DFT results

We ran r2SCAN on r2SCAN+rVV10 geometries on an O atom (bonded to C, and to Ga of the surface) of intact adsorbed hexafluoroacetylacetone (enol) on clean GaAs(110) surface (surface coverage 0.74 nm⁻²) and found that its Bader atomic charge q(O) in the electronic ground state is -1.22 e, its QTAIM charge of O in the presence of the core hole, including the hole's charge is -0.73 e and its increase in the adsorbate's Bader electron population with the core hole (an overestimate of the charge transfer) is 0.27.

We ran r2SCAN on lanthanum substituting for hafnium adjacent to magnesium substituting for hafnium in HZO (Pc) (polar orthorhombic phase, Hf and Zr in alternate (001) planes, charge -1, atom: O with 1 O at 1.51 Å, 1 Hf at 2.18 Å, 1 Mg at 2.23 Å and 1 Zr at 2.38 Å, 2.2 Å from the defect) and found that its ground-state q_Bader(O) is -0.78 e and its change in O Bader charge relative to the perfect crystal is 0.54 e.

We ran r2SCAN on r2SCAN+rVV10 geometries on a surface O atom (bonded to H and Hf, and to Si of the adsorbate; 0.1 Å below the adsorbate-free surface's top heavy atom; one of 2 alike) beside intact adsorbed SiI4 on HfO2 (amorphous, 6.7 surface OH per nm²) (surface coverage 0.84 nm⁻²) (remark: one small patch, and a learned potential made the glass; at best metastable, as a reacted form is lower) and found that its Bader atomic charge q(O) in the electronic ground state is -1.47 e, its QTAIM charge of O in the presence of the core hole, including the hole's charge is -0.93 e and its spread of the O 1s initial-state shifts across like atoms (highest minus lowest) is 0.18 eV.

When a surface O atom (bonded to H and Si, and to Mn of the adsorbate; 0.1 Å above the adsorbate-free surface's top heavy atom) beside the adsorbed product of the step O-H* + MnCp2 → O-Mn(C5H5)* + CpH on silanol-terminated SiO2 (α-cristobalite, (101) face) with 4.9 single ≡Si–OH sites per nm² (surface coverage 0.61 nm⁻²) is calculated with r2SCAN on r2SCAN+rVV10 geometries (remark: the product may have lower forms), the Bader atomic charge q(O) in the electronic ground state is -1.45 e and the QTAIM charge of O in the presence of the core hole, including the hole's charge is -1.07 e.

We ran r2SCAN on r2SCAN+rVV10 geometries on a surface O atom (bonded to 3 Ru, and to Hf of the adsorbate; 0.1 Å above the adsorbate-free surface's top heavy atom) beside intact adsorbed Hf(OtBu)4 on Ru(0001), with a quarter layer of O in hcp hollows (2×2) (coverage 0.57 per nm²) (remark: a bond of the surface opens) and found that its Bader atomic charge q(O) in the electronic ground state is -1.02 e and its QTAIM charge of O in the presence of the core hole, including the hole's charge is -0.72 e.

We ran r2SCAN on r2SCAN+rVV10 geometries on an O atom (in C2H5O; bonded to C, and to C of the surface) of reacted EtOH (split into C2H5O (on C) and H (on C)) on clean diamond(100)-(2×1) surface with symmetric dimers (surface coverage 0.99 nm⁻²) (remark: other products may be lower) and found that its Bader atomic charge q(O) in the electronic ground state is -1.15 e, its QTAIM charge of O in the presence of the core hole, including the hole's charge is -0.67 e and its increase in the adsorbate's Bader electron population with the core hole (an overestimate of the charge transfer) is 0.31.

We ran r2SCAN on r2SCAN+rVV10 geometries on a surface O atom (bonded to H and 2 Al; donating an H bond to O; 0.2 Å below the adsorbate-free surface's top heavy atom) beside reacted MeOH (split into CH3O (on Al) and H (on O)) on bare amorphous Al2O3 (coverage 0.90 per nm²) (remark: one small patch, and a learned potential made the glass; other products may be lower) and found that its Bader atomic charge q(O) in the electronic ground state is -1.54 e and its QTAIM charge of O in the presence of the core hole, including the hole's charge is -0.88 e.

When a surface O atom (bonded to 3 Mo, and to Mo of the adsorbate; 0.1 Å above the adsorbate-free surface's top heavy atom) beside intact adsorbed MoOCl4 on Mo(110), with half a layer of O in threefold hollows (2×1) (coverage 0.89 per nm²) is calculated with r2SCAN on r2SCAN+rVV10 geometries (remark: partly dissociated, with a bond stretched by over 18%; at best metastable, as a reacted form is lower), the Bader atomic charge q(O) in the electronic ground state is -1.14 e and the QTAIM charge of O in the presence of the core hole, including the hole's charge is -0.78 e.

When a surface O atom (bonded to 2 Ga, and to Al of the adsorbate; 0.4 Å above the adsorbate-free surface's top heavy atom) beside reacted AlEt3 (split into C4H10Al (on Ga and O) and C2H5 (on Ga)) on bare β-Ga2O3 (010) surface (surface coverage 0.73 nm⁻²) is calculated with r2SCAN on r2SCAN+rVV10 geometries (remark: the surface is metastable, as it has a lower form; other products may be lower), the Bader atomic charge q(O) in the electronic ground state is -1.41 e and the QTAIM charge of O in the presence of the core hole, including the hole's charge is -0.85 e.

We ran r2SCAN on r2SCAN+rVV10 geometries on a surface O atom (bonded to 2 Zn, and to Mo of the adsorbate; 0.1 Å above the adsorbate-free surface's top heavy atom; one of 2 alike) beside reacted MoO2Cl2 (split into ClMoO2 (on O and Zn) and Cl (on Zn)) on bare wurtzite ZnO(10-10) surface (surface coverage 0.75 nm⁻²) (remark: other products may be lower) and found that its Bader atomic charge q(O) in the electronic ground state is -1.20 e, its QTAIM charge of O in the presence of the core hole, including the hole's charge is -0.77 e and its spread of the O 1s initial-state shifts across like atoms (highest minus lowest) is 0.32 eV.

When La on Zr's site next to Ti on Zr's site in monoclinic ZrO2 (P21/c) (charge -1, atom: O with 1 Ti at 1.81 Å, 1 Zr at 2.16 Å and 1 La at 2.35 Å, 1.8 Å from the defect) is calculated with r2SCAN, the ground-state q_Bader(O) is -1.21 e and the change in O Bader charge relative to the perfect crystal is 0.09 e.

We ran r2SCAN on r2SCAN+rVV10 geometries on a surface O atom (bonded to 3 Y, and to Mo of the adsorbate; 0.5 Å below the adsorbate-free surface's top heavy atom) beside reacted MoO2Cl2 (split into ClMoO2 (on O and Y) and Cl (on Y)) on surface-hydroxylated bixbyite-structured Y2O3(111) bearing 3.1 bridge-bonded OH per nm² (surface coverage 0.52 nm⁻²) (remark: other products may be lower) and found that its Bader atomic charge q(O) in the electronic ground state is -1.35 e and its QTAIM charge of O in the presence of the core hole, including the hole's charge is -0.84 e.

We ran r2SCAN on an additional O atom in a-TaB2 (in one cell, at the most stable site, with nearby atoms B 1.48, Ta 2.08, Ta 2.14, Ta 2.19 Å away) (remark: a learned potential made the glass) and found that its atoms-in-molecules (AIM) net charge on the O atom is -1.48 e, its est. partial vol. of O is 7.3 Å3 and its maximum host-atom displacement (B atom) is 0.25 Å.

When a surface O atom (bonded to 3 La, and to Mo of the adsorbate; 0.8 Å below the adsorbate-free surface's top heavy atom) beside intact adsorbed MoO2Cl2 on hydroxylated hexagonal La2O3(0001), with 10.0 OH per nm² (coverage 0.83 per nm²) is calculated with r2SCAN on r2SCAN+rVV10 geometries (remark: one of several forms of this termination; the surface is metastable, as it has a lower form; partly dissociated, with a bond stretched by over 18%; a bond of the surface opens), the Bader atomic charge q(O) in the electronic ground state is -1.17 e.

We ran r2SCAN on F on O's site next to Na on Sn's site in α-SnO (P4/nmm) (charge 0, atom: O with 3 Sn at 2.14 to 2.16 Å and 1 Na at 2.27 Å, 2.3 Å from the defect) and found that its ground-state q_Bader(O) is -1.33 e and its change in O Bader charge relative to the perfect crystal is -0.01 e.

When an O atom (bonded to 1 B at 1.37 Å and 1 Al at 1.77 Å with an angle of 119°; bonded to the added B; 2.5 Å into the amorphous Al2O3 from the electrode's outer plane) at interstitial B (1.2 Å outside the electrode's outer plane) in a stack of amorphous Al2O3 between Mo(110) electrodes with 6.2 more O per nm² is calculated with r2SCAN (remark: one small model of the interface; the stack has a lower, rebuilt form; includes a wider rearrangement of the stack; atoms move off their sites), the net atomic charge of O from Bader analysis of the ground state is -1.68 e and the change in the atom's electron count on creating its core hole, for bands within about 1 eV of the Fermi level is -0.03.